Calculated properties

Task: estimate the LAK on r²SCAN geometries result for a Zn atom (neighbours O at 1.94, 1.97, 2.04 and 2.05 Å; nearest metal Ga at 3.18 Å; 5.08 Å from the defect) at an O vacancy holding one H (charge 0; as H on metal; the missing O was bonded to 2 Ga and 1 Zn; nearest metals Ga at 1.9 Å, Ga at 2.1 Å, Zn at 2.5 Å, Zn at 2.8 Å and Zn at 2.8 Å) in amorphous gallium zinc oxide with an atomic Ga:Zn ratio of 1:5 (remark: a learned potential made the glass; it may ionize in a larger cell; this form is never the stable one in HSE06).
Answer: atomic s spin population ρs in the PAW sphere 0.002 electrons, p-projected spin density integrated over the atomic PAW sphere 0.001 electrons and d-orbital spin population in the atom's PAW sphere 0.001 electrons

Task: estimate the r²SCAN+rVV10 result for an isolated Mn adatom on Zn(0001) (remark: functionals disagree on its spin).
Answer: closest Zn separation at the diffusion saddle point (lowest-barrier hop) 2.64 angstrom, hTS of the easiest hop (zero at the clean surface's outermost atom) 2.09 angstrom, QTAIM (Bader) charge at the saddle point of the lowest-barrier hop 0.39 e and abs(μ_spin) on the adatom (Hirshfeld, easiest-hop saddle) 5.20 Bohr magnetons

Task: estimate the r²SCAN+rVV10 on rev-vdW-DF2 geometries result for an ordered monolayer of the thiol C11H24OS (R-SH → RS* + ½ H2, R = 11-hydroxyundecyl) on bare Rh(111) (4.6 molecules per nm², 2 per cell) (remark: this kind of calculation missed its lab check; such changes were mostly too negative).
Answer: ΔΦ -2.29 eV

Task: estimate the HSE06 result for a Si dangling bond (backed by three Si, a centre of the Pb family) with P in place of the Si near the interface of Si2N2O on Si(001) (0.9 Å into the Si from interface 1) (remark: one site in one model; not checked against measurements).
Answer: passivation reaction energy (negative if exothermic) exchanging atoms with black P and Si (Fermi level at mid-gap of Si) -1.02 eV

Task: estimate the HISS result for an amorphous Al₂O₃/bixbyite In₂O₃(001) heterostructure containing a near-interface N_O center with extra H (7.2 Å into the bixbyite In2O3 from interface 1) (remark: one site in one model; the defect moves or rebonds away from this site; an unsure charge correction; the passivant doesn't stay bonded at the defect; a nearby site is lower; a lower state of another sort isn't counted; not checked against measurements).
Answer: energy gain on capture of a free H atom (positive if bound) without change of the charge state +4 3.24 eV

Q: What does PBEsol give for layered hexagonal (held flat) ZnO with Si on 2.08% of the cation sites and compensating vacancies on 2.08% of the cation sites (stress-free, one quasi-random Zn46SiO48 cell) (remark: not checked against measurements)?
A: The total energy relative to the wurtzite structure is 110.5 meV per formula unit.

Task: estimate the HISS result for Pt replacing Si in 3C-carborundum (space group F4̄3m, #216) (net spin 0 μB at charge +2 and 1 μB at charge +1) (remark: the same atoms are lower as another defect; such values missed their lab check).
Answer: PL band width W(0 K) for hole capture by the +1 state 0.34 eV

Task: estimate the optB86b-vdW on r²SCAN geometries result for W on Al's site in ScAl (space group Pm-3m) (remark: not checked against measurements).
Answer: dissolution energy of W with elemental bulk W and Al as reference states 0.57 eV

Task: estimate the B2GP-PLYP-D3(BJ)//ωB97X-D3(BJ) result for the gas-phase dissociative ionization e⁻ + SiCl3(hfac) → SiCl2(hfac)⁺ + Cl + 2 e⁻ (hfac: hexafluoroacetylacetonato) (remark: not checked against measurements).
Answer: thermodynamic energy threshold E_thr at 0 K 10.07 eV

Task: estimate the RPBE//r²SCAN+rVV10 result for the reaction OH* → O* + H* (decomposition of an adsorbed fragment; the group's H moves to a surface N atom that is three or more bonds from its site, and its O atom bonds to a surface In atom that is two bonds from its site) at two bonded surface atoms (In-OH and N-H) on otherwise clean InN(112̄0) surface (1.40 nm² cell) (remark: not checked against measurements; the reference surface relaxed to a lower form).
Answer: ΔE_rxn 0.60 eV

Task: estimate the r²SCAN+rVV10 result for the reaction O-H* + Co(acac)2 → O-Co(acac)* + Hacac (first ligand exchange) on alpha-cristobalite SiO₂ (101) surface, single silanol coverage 4.9 /nm² (1.63 nm² cell) (remark: a structure isn't fully relaxed).
Answer: ΔZPE of the transition state relative to the separated reactants -0.05 eV, zero-point vibrational energy (ZPVE) correction to the adsorption energy of the reactant before it reacts 0.01 eV and zero-point vibrational contribution to the energy of reaction, from isolated reactants to isolated products 0.01 eV

Q: What does PBEsol ΔSCF on r²SCAN+rVV10 geometries give for a Cl atom (bonded to Al of the surface) of intact adsorbed SnCl4 on clean α-Al₂O₃(0001) surface (coverage 0.73 per nm²) (remark: its lab check passed, but had no case like this; partly dissociated, with a bond stretched by over 18%; at best metastable, as a reacted form is lower)?
A: The Cl 2p3/2 core ionization energy (relative to the vacuum level of the surface with no adsorbate, calibrated using one experimental peak) is 203.84 eV.

Q: What does rev-vdW-DF2 give for Al(CH₃)₂Cl adsorbed on an aluminum-terminated Al₃Ta(110) slab precovered with 17.9 tantalum atoms per nm² (1.4 nm² cell) (remark: a bond is so stretched that an adsorbate may be little more than its pieces; an adsorbed state may be short-lived; it may split as it lands)?
A: The minimum adsorbate–surface Al–Ta distance is 2.66 angstrom, the minimum adsorbate–surface C–Ta distance is 2.50 angstrom, the minimum adsorbate–surface H–Ta distance is 2.22 angstrom, the minimum adsorbate–surface Cl–Ta distance is 2.52 angstrom, the length of the longest Al-C bond within the adsorbed species is 2.10 angstrom and the internal C-H bond length of the adsorbate is 1.14 angstrom.

Q: What does optB86b-vdW on r²SCAN geometries give for K diffusion via vacancies in molybdenum monocarbide (MoC) (space group P6̄m2, #187) (on Mo's site, paired with a vacancy of Mo, rich limits set by the pure elements or spontaneous vacancies, ignoring other compounds) (remark: the same calculation in r2SCAN missed its lab check; diffusion in real samples may be far faster)?
A: The activation energy of diffusion with equilibrium vacancies, Mo-rich is 7.58 eV and the activation energy of diffusion with equilibrium vacancies, C-rich is 7.13 eV.

Task: estimate the r²SCAN+rVV10 result for an Al atom (bonded to 3 Cl, and to 2 F of the surface) of intact adsorbed AlCl3 on partially F-terminated AlN(0001) (three F to every four top Al atoms) (coverage 1.00 per nm²) (remark: the slab has an unscreened polarization field; partly dissociated, with a bond stretched by over 18%; at best metastable, as a reacted form is lower; a bond of the surface opens).
Answer: minimum Al–Cl bond length 2.05 angstrom, longest Al–Cl bond 2.56 angstrom, min. Al-F bond length (to surface) 1.76 angstrom, length of the longest bond from aluminum to surface fluorine 1.77 angstrom and vertical distance above the highest heavy atom of the adsorbate-free surface 0.9 angstrom

Q: What does r²SCAN give for ZnO (space group P6_3mc) doped with 5.9×10²⁰ cm⁻³ of Ta replacing 1.39% of the Zn atoms (periodic array of neutral dopants, at the undoped r2SCAN lattice, site symmetry 3m, no spin-orbit coupling) (remark: not checked against measurements; another form is close in energy, and other methods may prefer it)?
A: The dopant-induced energy shift of the lowest-lying state split from the valence-band edge is -0.303 eV, the spectral weight of the lowest sublevel of the split valence band edge is 15 %, the ΔE on doping of the 2nd-lowest split VBM level is 0.039 eV and the spectral weight in the next-to-lowest level arising from valence band edge splitting is 73 %.